First-principles data

compound; symmetry; system; experimental value; theory; result
zirconium tetrachloride; C2/m; -; -; r2SCAN, of the electrons alone, at long wavelengths; "birefringence 0.067; refractive index 1.867"
InTaS2; P6_3/mmc; -; -; r2SCAN+rVV10; "width of the hyperbolic range of photon energy 0.00 eV; chroma C* 7; lightness L* 65; redness a* 0.00; yellowness b* -7; least plasma energy over polarisations 2.59 eV"
Lu2Au; Pnma; -; -; r2SCAN meta-GGA; "share of sunlight that a flat surface absorbs 47 %; plasmonic quality −ε1/ε2 at 633 nm 0.00; reflectance at 633 nm 53 %; transmittance of daylight through a film 10 nm thick 27 %"
RbBaP; Pnma; -; -; r2SCAN+rVV10; formation energy -0.90 eV/atom
potassium peroxide; Immm; -; -; evGW0 from PBE; least direct gap by evGW0 5.67 eV
SbIO2F4; P-1; -; -; r2SCAN+D4; density 4.24 g/cm³
yttrium oxytungstate; P2_12_12_1; -; Y2WO6 (P2/c): formation enthalpy = -2929 kJ/mol, or -3.373 eV/atom; r2SCAN+rVV10; formation energy -3.35 eV/atom
Sr3In2; I4/mmm; -; -; r2SCAN meta-GGA; "width of the hyperbolic range of photon energy 0.00 eV; chroma C* 9; lightness L* 81; redness a* 8; yellowness b* 5; least plasma energy over polarisations 3.29 eV"
AgAuWSe4; I222; -; -; r2SCAN+rVV10; formation energy -0.19 eV/atom
ScNb3Ru4; Im-3m; -; -; linear response in PBEsol; electron-phonon coupling λ 1.79
Pb2DySbO6; R3; -; -; r2SCAN meta-GGA; formation energy -2.07 eV/atom
half-Heusler TiRhSb; -; -; -; r2SCAN meta-GGA; "electronic permittivity 17.30; lowest optical vibration at Γ 207 cm⁻¹; highest vibration at Γ, with the longitudinal shift 279 cm⁻¹; mean frequency of the polar vibrations 228 cm⁻¹"
TiGeTe; P4/nmm; -; -; r2SCAN meta-GGA; "density 6.32 g/cm³; energy above competing phases 14 meV/atom; cohesive energy 4.23 eV/atom; states at Fermi level 0.30 per eV per atom"
CsPbClF2; Cm; -; -; r2SCAN, of the electrons alone, at long wavelengths; "birefringence 0.185; refractive index 1.729"
Ca4LaO(BO3)3; Cm; -; -; r2SCAN, static, by perturbation theory; "powder-averaged static d 1.43 pm/V; largest static d for like polarisations 2.16 pm/V"
CaMgAsH; P3m1; -; -; r2SCAN meta-GGA; volume 19.6 Å³/atom
Ca(N3)Cl; P2_1/m; -; -; r2SCAN meta-GGA; static dielectric constant 10.4
BaCa2Bi2; P-3m1; element: Ca; -; PBEsol, harmonic; root-mean-square displacement of Ca along one axis at 298 K by PBEsol 0.127 Å
SrHfN2; P4/nmm; -; -; HSE06 hybrid DFT; volume 16.7 Å³/atom
CsCuO; Cmcm; -; -; HSE06 hybrid DFT; calculated least direct gap 2.22 eV
YRuB2; Pnma; -; -; r2SCAN+rVV10, from the Fermi surface; mean plasma frequency 2.15 eV
Tl6TeS2; P31m; -; -; r2SCAN+rVV10; static dielectric constant 28.7
In2(BF4)F; P-1; -; -; r2SCAN with independent particles and HSE06's gap; "electronic permittivity by independent particles 3.46; Abbe number 10.9; spread of the onset of absorption between polarisations 0.21 eV; absorption coefficient at 589 nm 0.00 per μm"
Ni3Si7P10; Pmm2; -; -; r2SCAN meta-GGA; net magnetic moment 0.00 μB/atom